First-principles data

- C24H14N2O2Se2 in P21/c: LDA (remark: doubtful) hole eff. mass (directional harmonic avg.) 2.525 m_e
- GeSi5 in C222, (001) plane strained biaxially by +3%, remaining dimensions unchanged: SG4 (remark: doubtful: the gap is so narrow that the bands may be inverted) hole eff. mass (directional harmonic avg.) 0.208 m_e
- Ga4Al2AsSb5 in C2, (001) biaxial strain, ε = -0.5%: PBEsol hole eff. mass (directional harmonic avg.) 0.092 m_e, strain energy 0.528 meV/atom, average in-plane normal stress (+ tensile, − compressive) -0.524 GPa
- Cs3AuGe4 in Pmmn, -0.5% strain applied along the [010] axis: r2SCAN (remark: doubtful) hole eff. mass (directional harmonic avg.) 0.468 m_e
- BT4 in Pmmn: PBEsol (remark: doubtful) hole eff. mass (directional harmonic avg.) 2.535 m_e
- Li2CuSbS4 in Pc: PBEsol hole eff. mass (directional harmonic avg.) 0.805 m_e
- InSbSe2 in R3m: HLE17 hole eff. mass (directional harmonic avg.) 0.332 m_e
- CsClF in I4/mmm: r2SCAN (remark: doubtful) hole eff. mass (directional harmonic avg.) 4.807 m_e